Compound; Case; Functional; Shortest S-Si distance [Å]; Shortest S-Co distance [Å]; Expansion normal to the boundary, relative to the clean one [Å]
sulfur on the Co sublattice at the Σ11 (113)[1-10] symmetric tilt grain boundary in fluorite CoSi2; number of solute atoms per unit GB area = 2.13 nm⁻²; DFT-r2SCAN; 2.17; 2.25; 0.20